Crystal  Space group  System  Functional  Remark  Result
tetragonal ZnHgTe<sub>2</sub>  P-4m2  uniaxially strained by -2.25% along [110], zero transverse strain  PET-OMat-S+D3(BJ) (machine-learned potential)  -  energy relative to the unstrained cell 2.781 meV/atom; uniaxial stress, positive in tension -1.289 GPa
orthorhombic TiO<sub>2</sub>  Pnma  (001) plane strained biaxially by -3%  GFN1-xTB (tight binding)  doubtful: it relaxed to a cell whose proportions differ from the given one's by over 8%  energy relative to the unstrained cell 2.311 meV/atom; mean in-plane stress, positive in tension -0.178 GPa
hexagonal PbTaS<sub>2</sub>  P6<sub>3</sub>/mmc  (0001) plane strained biaxially by -0.8%  PET-MAD-S 1.6 (machine-learned potential)  -  energy relative to the unstrained cell 1.654 meV/atom; mean in-plane stress, positive in tension -1.516 GPa
geikielite (TiMgO<sub>3</sub>)  R-3  uniaxial strain ∥ [11-20]: -2%  rigid-ion Morse (force field)  -  energy relative to the unstrained cell 3.417 meV/atom; uniaxial stress, positive in tension -5.130 GPa